| formula | symmetry | case | functional | remark | result |
|---|---|---|---|---|---|
| AsS<sub>2</sub>Sc<sub>3</sub>(10-10) | P-3m1 | film thickness 9.6 Å | r2SCAN+SOC | - | work function Φ 3.62 eV |
| ordered W<sub>0.25</sub>Mo<sub>0.75</sub>SeTe | Cm | two-dimensional (2D) nanosheet, 1L | rVV10 | doubtful | electron affinity (EA) 4.34 eV |